First-principles data

AuCoNbY [Amm2], at 6 GPa
functional: rSCAN
density of electronic states g(E) within roughly 0.2 eV on either side of the Fermi level: 0.466 states/eV per atom
average band velocity magnitude at EF: 3.781 10⁵ m/s

In2Se [I4/mmm]
functional: DFT (PBEsol)
ρ_calc: 5.607 g/cm3
average nearest-neighbour interatomic distance: 3.110 Å
cell length a: 5.302 Å
In-site bond length averaged over the 4 nearest neighbours: 3.110 Å
lab value: In2Se (phase not stated): density = 6.17 g/cm³

SSe5 [P1], -2% uniaxial strain along [001]
functional: DFT-LDA
hole conductivity effective mass (directional harmonic mean): 0.181 mₑ
ΔE vs. the undeformed cell: 2.085 meV per atom
longitudinal stress in uniaxial tension (+) or compression (−): -1.420 GPa

AsCsI2Sr2 [P-6m2]
functional: DFT (PBEsol)
atomic volume: 39.5 Å^3/atom

calcite-type BInO3
functional: DFT-LDA
remark: without LO-TO splitting
ω_max(Γ): 1246 cm⁻¹

HfNbSi8Ti2 [Amm2]
functional: SevenNet-l3i5 (machine-learned potential)
E_form: -0.56 eV per atom

Ba2O9SrTi3 [Cmmm], -2.4% uniaxial strain along [100]
functional: SevenNet-l3i5 (machine-learned potential)
atomic volume: 12.7 Å^3/atom

AlF4Li [P-43m]
functional: DFT (PBEsol)
computed lowest direct band-gap energy E_dir: 7.307 eV

PtCu2Al3 [Fmm2], at 1.5 GPa
functional: optB88-vdW
density of electronic states g(E) within roughly 0.2 eV on either side of the Fermi level: 0.347 states/eV per atom

TaGe [I41md]
functional: DFT-LDA
atomic volume: 17.1 Å^3/atom

O5WZr [I4mm]
functional: DFT (PBEsol)
remark: doubtful: it includes the strain energy of another functional's geometry
E_form: -2.59 eV per atom

AsIMo [P-6m2]
functional: DFT-LDA
remark: doubtful: it includes the strain energy of another functional's geometry
E_form: 0.02 eV per atom